First-principles data

Calculations on Mn2FeSn [#123] with PBEsol yield an average volume per atom of 13.3 Å³ per atom. Calculations on Al5P2As2Sb [#5] with GFN1-xTB (tight binding) yield a lowest zone-centre optic mode frequency (negative when imaginary) of 75.58 cm-1. Calculations on SbGaSeTe2 [R3m] with vdW-DF-C09 yield a DOS within ~0.2 eV of EF of 0.175 states/eV per atom, an elastic stiffness c11 of 68.34 GPa, an elastic stiffness c12 of 49.69 GPa, an elastic stiffness c13 of 33.21 GPa, an elastic stiffness c33 of 56.36 GPa and an elastic stiffness c44 of 2.43 GPa. Calculations on Hf5Se4 [#87] with r2SCAN yield a bulk elastic modulus of 95 GPa. With r²SCAN+D3(BJ), we obtain for C6H14N4O4Se2 [P-1] (remark: doubtful) a CBM effective mass of 4.04 m_0. Calculations on YSc2Pd3 [#123] (+1.6% biaxial strain in the (001) plane) with WC yield a DOS within ~0.2 eV of EF of 0.681 states/eV per atom. Calculations on ZrTe5 [#63] (-0.75% uniaxial strain along [001]) with PET-MAD-S 1.6+D3(BJ) (machine-learned potential) yield an average volume per atom of 33.1 Å³ per atom. Calculations on Hf5S4 [I4/m] with PET-OMat-S (machine-learned potential) yield a VRH shear modulus G of 55.05 GPa, a Hill-averaged Young's modulus of 140.0 GPa, an elastic stiffness c11 of 153.3 GPa, an elastic stiffness c12 of 78.40 GPa, an elastic stiffness c13 of 66.63 GPa and an elastic stiffness c33 of 189.7 GPa.